At the HSE06-D3(BJ)//r2SCAN+rVV10 with a ωB97M-V cluster correction level, the reaction H2Se(g) → SeH* + H* (dissociative adsorption) at two bonded surface atoms (bare Si and bare Si) on otherwise H-covered Si(110) (1.25 nm² cell) (remark: not checked against measurements) shows an E_ads of the unreacted molecule (negative = bound) of -0.87 eV and an overall reaction energy, from the separated reactants to the product of -2.94 eV.
At the r2SCAN+rVV10 level, the reaction O-ZrCl3* + H → O-ZrCl2* + HCl (ligand's removal by a hydrogen atom; following O-H* + ZrCl4 → O-ZrCl3* + HCl; the grafted Zr is bonded to one O and one OH of the surface) on α-cristobalite SiO2(101) at a hydroxyl coverage of 4.9 nm⁻² (one OH per silanol Si) (cell area 1.63 nm²) (remark: not checked against measurements; no other adsorption site was searched) shows a binding energy of the reactant to the surface (negative if bound) of -0.04 eV.